Computed values

formula & system & functional & remark & ¹⁷O QCC (C_Q) [MHz] & electric-field-gradient (EFG) asymmetry η \\
\hline
InGaZnO4 (amorphous, quench rate = 3 K/ps) & O atom (bonded to 1 In, 1 Ga and 1 Zn at 1.80 to 2.16 Å), defect-free quenched configuration #1 & DFT (r2SCAN) & such values missed their lab check; a learned potential made the glass & 4.69 & 0.69 \\